Computed values

Within HSE06, the Li interstitial in arsenic triselenide (C2/m) (remark: the carriers may be the host's own; a lower state may be missing; a further charge may be stable; this method missed its lab check) is found to have an only stable charge of 1 e.

Within DD-RSH-CAM, Sb-site N in ordered AlSb₀.₇₅As₀.₂₅ (P4̄3m) (an ordered alloy) (remark: a further charge may be stable) is found to have an only stable charge of 0.00 e.

In-site Ga in ordered In₀.₅Al₀.₅P (P4̄m2) was studied in DD-RSH-CAM, where its only stable charge equals 0.00 e.

Ga-site In in ordered Ga₀.₂₅Al₀.₇₅P (P4̄3m) (an ordered alloy) was studied in DD-RSH-CAM, where its only stable charge equals 0.00 e.

Within DD-RSH-CAM, Mg-site Mn in ordered Mg₀.₁₂₅Zn₀.₈₇₅Se (F4̄3m) (an ordered alloy) (remark: this method missed its lab check) is found to have an only stable charge of 0.00 e.

Within HSE06, Bi on Sb's site in zinc-blende InSb (F-43m) (remark: this method missed its lab check) is found to have an only stable charge of 0.00 e.

Bi-site Gd in BiSbTe₃ (P2/m) (an ordered alloy) was studied in HSE06 (remark: this method missed its lab check), where its only stable charge equals 0.00 e.

In-site Er in wurtzite indium nitride (P6₃mc) was studied in r2SCAN with HSE06 band edges (remark: this method missed its lab check), where its only stable charge equals 0.00 e.

Within HSE06, Bi-site Al in rhombohedral bismuth selenide (remark: a further charge may be stable; this method missed its lab check) is found to have an only stable charge of 0.00 e.

The Pd interstitial in cubic boron arsenide was studied in HSE06 (remark: a lower state may be missing; a further charge may be stable; this method missed its lab check), where its only stable charge equals 0.00 e.

Within HSE06, Al-site B in luzonite Ga₀.₇₅Al₀.₂₅As (P4̄3m) (an ordered alloy) is found to have an only stable charge of 0.00 e.

Sc on Al's site in Ga7AlAs8 (F-43m) (an ordered alloy) was studied in HSE06, where its only stable charge equals 0.00 e.

Al-site Ga in ordered In₀.₂₅Al₀.₇₅P (P4̄3m) (an ordered alloy) was studied in r2SCAN with HSE06 band edges, where its only stable charge equals 0.00 e.

Al-site Sc in ordered Ga₀.₅Al₀.₅Sb (P4̄m2) (an ordered alloy) was studied in DD-RSH-CAM, where its only stable charge equals 0.00 e.

Sr on Pb's site in tetragonal PbTiO3 (P4mm) was studied in r2SCAN with HSE06 band edges, where its only stable charge equals 0.00 e.

S on Se's site in rock-salt PbSe (Fm-3m) was studied in r2SCAN+rVV10 with HSE06 band edges (remark: this method missed its lab check), where its only stable charge equals 0.00 e.

Within HSE06, P-site As in ordered Ga₀.₇₅Al₀.₂₅P (P4̄3m) (an ordered alloy) is found to have an only stable charge of 0.00 e.

Al-site B in ordered AlSb₀.₁₂₅As₀.₈₇₅ (F4̄3m) (an ordered alloy, on the 16e site with 3 As + 1 Sb neighbours at a mean 2.49 Å) was studied in DD-RSH-CAM, where its only stable charge equals 0.00 e.

In-site Er in ordered In₀.₂₅Al₀.₇₅As (P4̄3m) (an ordered alloy) was studied in HSE06, where its only stable charge equals 0.00 e.

As-site Ir in α-arsenic telluride (on the 4i site with 6 Te neighbours at a mean 2.87 Å) was studied in r2SCAN+rVV10 with HSE06 band edges (remark: a lower state may be missing; this method missed its lab check), where its only stable charge equals 0.00 e.

Within DD-RSH-CAM, Zn-site Co in ordered Mg₀.₅Zn₀.₅Se (P4̄m2) (an ordered alloy) (remark: this method missed its lab check) is found to have an only stable charge of 0.00 e.